Compound & Symmetry & Case & observed & Method & Remark & Total (electronic + ionic) dielectric constant \\
\hline
monoclinic AsNO & Cc, No. 9 & - & - & DFT-r2SCAN & - & 7.2 \\
CaThF6 & Fm-3m & - & - & DFT-PBEsol & - & 5.3 \\
tetragonal Al2SnTe & I-42d, No. 122 & - & - & DFT-PBEsol & doubtful & 15.8 \\
monoclinic PbSn2ZnS4 & Cm, No. 8 & - & - & DFT-r2SCAN & - & 22.4 \\
rhombohedral Ag2HfWO6 & R-3, No. 148 & - & - & DFT-r2SCAN & doubtful: two programs disagree under PBEsol & 119.4 \\
cubic ordered Sr0.75Ca0.25O & Pm-3m, No. 221 & - & - & DFT-r2SCAN & - & 39.2 \\
orthorhombic SrInAlTe2Se2 & Pnc2, No. 30 & - & - & DFT-PBEsol & doubtful & 12.4 \\
monoclinic Li2GaRhO4 & P2/m, No. 10 & - & - & DFT-PBEsol & - & 18.9 \\
tetragonal ZnAlBO4 & I-4, No. 82 & at 4 GPa & - & DFT-PBEsol & - & 6.9 \\
rhombohedral TlHF2 & R-3m, No. 166 & +1% uniaxial strain along [0001], other dimensions held & - & DFT-PBEsol & doubtful: two programs disagree under PBEsol & 15.9 \\
tetragonal AuGaS2 & I-42m, No. 121 & - & - & DFT-r2SCAN & - & 8.8 \\
MgCd7S8 & P3m1 & - & - & DFT-PBEsol & - & 9.1 \\
trigonal LaPbSbO6 & P312, No. 149 & at 5 GPa & - & DFT-PBEsol & - & 15.2 \\
BeCd3Se2Te2 & Fmm2 & - & - & DFT-r2SCAN & - & 10.5 \\
tetragonal RbCaH2F & P4/mmm, No. 123 & +1.6% uniaxial strain along [100] & - & DFT-PBEsol & - & 13.6 \\
monoclinic MgCd2Zn3S6 & Cm, No. 8 & - & - & DFT-PBEsol & - & 9.0 \\
Al5C3N & P63mc & -1.5% biaxial strain in the (10-10) plane & - & DFT-PBEsol & - & 15.0 \\
GaSbO4 & F-43m & - & - & r2SCAN+D3(BJ) & - & 5.5 \\
wurtzite-stannite copper zinc silicon sulfide & - & +1.5% uniaxial strain along [001] & - & DFT-PBEsol & - & 9.7 \\
rhombohedral Ca4N2HCl & R-3m, No. 166 & - & - & r2SCAN+D3(BJ)-ATM & - & 13.4 \\
GaPSSe3 & P1 & - & - & DFT-PBEsol & - & 10.6 \\
monoclinic NaInAs2O7 & C2, No. 5 & - & - & DFT-PBEsol & - & 10.8 \\
Mg2SiO4 & P-3m1 & - & Mg2SiO4 (Pnma): static permittivity 6.22 & DFT-PBEsol & - & 7.9 \\
rhombohedral CaSc2ZrO6 & R3, No. 146 & at 5 GPa & - & DFT-PBEsol & - & 17.2 \\